DFT results

Q: What does GFN1-xTB (tight binding) give for hexagonal diamond silicon (space group #194) (+1.5% shear deformation between [1-100] and [11-20])?
A: The lowest zone-center optical phonon frequency (negative if imaginary) is 90.12 1/cm.